Calculated properties

| formula | symmetry | system | theory | remark | result |
|---|---|---|---|---|---|
| Co1 Ni1 Ru1 | Imm2 | - | r²SCAN | - | computed bandgap energy 0.00 eV |
| InAlO3 | P63/mmc | - | PBE | doubtful: it includes the strain energy of another functional's geometry | formation energy -2.22 eV per atom |
| wurtzite AlN | P6₃mc | +0.75% biaxial strain parallel to (0001) | revPBE+D3(BJ) | - | ΔE vs. the undeformed cell 1.608 meV/atom; mean in-plane stress (negative in compression) 3.374 GPa |
| Al1 Ga1 Sb2 | P4̄m2 | 2 GPa | HSE06@PBE | - | computed direct gap Eg,dir 1.146 eV |